At the LDA level, CoFeSn2 in #4 (remark: doubtful: it includes the strain energy of another functional's geometry) shows a formation energy of 0.13 eV per atom.